First-principles data

- OH-terminated amorphous SiO2 (4.1 OH nm⁻²), reaction O-H* + Mo(PhEt)2 → O-Mo(PhEt)(PhEt·H)* (Mo(PhEt)2 = bis(ethylbenzene)molybdenum) at a full inhibitor layer of (dimethylamino)trimethylsilane (bound by SiMe3(NMe2) + H* → SiC3H9* + C2H7N; 2.8 per nm²), lateral cell area: 1.45 nm²: HSE06-D3(BJ)//r2SCAN+rVV10 (remark: not checked against measurements; a spectator ligand has slipped on or left its metal; one patch of a glass that a learned potential made; the slab has a lower form) ΔE_rxn (separated reactants → adsorbed products) 2.70 eV
- bare (0001) face of ruthenium, reaction [C2H5O]* + HfCp(NMe2)3 → NMe2* + [C2H5O]Hf(C5H5)(NMe2)2 (HfCp(NMe2)3 = (cyclopentadienyl)tris(dimethylamido)hafnium) at a full inhibitor layer of ethanol (bound by EtOH → C2H5O* + ½ H2; 5.7 per nm²), less one molecule per cell,, lateral cell area: 1.57 nm²: optB88-vdW//r2SCAN+rVV10 (remark: not checked against measurements; the separated products may be too high) ΔE_rxn (separated reactants → separated products) 0.29 eV
- surface reaction N(CH3)3* + O* ⟶ CH3N(CH2)CH3* + OH* on the Mo(110) slab: rev-vdW-DF2 (remark: not checked against measurements) ΔEr (each adsorbed species calculated separately) 0.37 eV
- *CF3CO → *CF3 + *CO on Rh(111) (CO precoverage 4.0 nm⁻²), simulation cell of 1.01 nm² in the surface plane: optB88-vdW//rev-vdW-DF2 (remark: not checked against measurements) ΔEr (each adsorbed species calculated separately) -0.75 eV
- bare (111) face of copper, reaction [C6H5S]* + HfCl4 → Cl* + [C6H5S]HfCl3 at a full inhibitor layer of benzenethiol (bound by PhSH → C6H5S* + ½ H2; 5.4 per nm²), lateral cell area: 1.48 nm²: rev-vdW-DF2//r2SCAN+rVV10 (remark: not checked against measurements) ΔE_rxn (separated reactants → adsorbed products) 0.36 eV, ΔE_rxn (separated reactants → separated products) 0.86 eV
- conversion of the ring species cyclo[CH(O)CH2CH2CHCHCH]* to cyclo[CCHCH(O)CH2CH2CH]* with release of H* onto W(110): RPBE//rev-vdW-DF2 (remark: not checked against measurements) ΔEr (each adsorbed species calculated separately) -0.60 eV